First-principles data

Nb4Si in Cmcm, No. 63
functional: DFT-r2SCAN
magnetization M: 0.00 μB per atom

SnSiS3 in C2/m
functional: rev-vdW-DF2
magnetization M: 0.00 μB per atom

InNiO3 in P31c, No. 159
functional: r2SCAN+U
magnetization M: 0.00 μB per atom

BeCo2Hf in Fm-3m, No. 225
functional: DFT-r2SCAN
magnetization M: 0.00 μB per atom